Calculated properties

* low-density amorphous InGaZnO4 (5.53 g/cm³), O atom (bonded to 2 In, 1 Ga and 1 Zn; 3.94 Å from the defect) at an O vacancy holding two H (charge +2; as one H on metal and a hydroxyl; the missing O was bonded to 2 In and 1 Zn; nearest metals In at 2.1 Å, In at 2.1 Å, Zn at 2.6 Å, Zn at 3.6 Å and Zn at 3.6 Å): r2SCAN (remark: such values missed their lab check; a learned potential made the glass; the sign means little, as η is near 1) NQCC C_Q for ¹⁷O -2.57 MHz, ηQ 0.94